Simulation summary

| crystal | space group | case | theory | result |
|---|---|---|---|---|
| Mg2ZnO3 | Immm | +1.6% uniaxial strain along [001] | r²SCAN | first-shell Mg bond distance (max.) 2.123 Å; strain averaged over the two transverse directions -0.352 % |
| Co2RhNi3Mg6 | Immm | +2% biaxial strain in the (001) plane | r²SCAN | first-shell Mg bond distance (max.) 2.675 Å; strain perpendicular to the (001) plane -1.258 % |